DFT results

When the (111) surface plane of CoIr$_{3}$ (Pm$\bar{3}$m) is calculated with r²SCAN, the surface energy σ is 2.32 J/m^2.

When Mg5Ta3N8 (R-3m) is calculated with r²SCAN, the incompressibility is 212 GPa.

When the (101) surface plane of Ag$_{2}$MgGeSe$_{4}$ (I$\bar{4}$) is calculated with r²SCAN (remark: may be polar), the surface energy σ is 0.39 J/m^2.

We ran r²SCAN on the (111) surface plane of orthorhombic MoB (remark: on (111), N next to Mo, H to B and Mo) and found that its activation barrier E$_{a}$ for NH$_{3}$(ads) dissociation calculated with the r2SCAN functional is 1.51 eV, its E$_{a}$(NH$_{3}$(g) dissociative adsorption, r2SCAN) is 0.40 eV, its r²SCAN co-adsorption energy of adjacent NH$_{3}$ fragments is -0.89 eV and its r²SCAN transition state energy for dissociative chemisorption of NH$_{3}$ is 0.396 eV.

When θ-CuGa2 (P4/mmm) is calculated with r²SCAN, the elastic shear modulus is 47 GPa and the modulus of elasticity is 121 GPa.

We ran GGA-PBEsol on Co5Al6 (Immm) and found that its magnetization M is 0.00 μB per atom.

We ran r²SCAN on the (110) surface of PdTl2 (I4/mcm) (remark: on the first side of (110), O next to Pd and Tl, H to Pd) and found that its activation barrier E$_{a}$ for H$_{2}$O(ads) dissociation calculated with the r2SCAN functional is 1.24 eV, its E$_{a}$(H$_{2}$O(g) dissociative adsorption, r2SCAN) is 1.00 eV and its r²SCAN transition state energy for dissociative chemisorption of H$_{2}$O is 1.00 eV.

We ran evGW0 on MgGeP2 (I-42d) and found that its theoretical electronic band gap is 2.36 eV. Measurements on MgGeP2 (sphalerite, F-43m) find a band gap of 2.0 eV.

When SrMg$_{4}$Ag (Cmcm) is calculated with r²SCAN, the elastic shear modulus is 15 GPa and the modulus of elasticity is 40 GPa.

When YGa$_{3}$N$_{4}$ (Cm) is calculated with r²SCAN+rVV10, the atomic volume is 12.9 Å³/atom.

We ran HSE on columbite CdNb$_{2}$O$_{6}$ and found that its theoretical electronic band gap is 5.17 eV.

We ran r²SCAN+rVV10 on La$_{2}$MgNiO$_{6}$ (R$\bar{3}$) and found that its magnetization M is 0.00 μB per atom.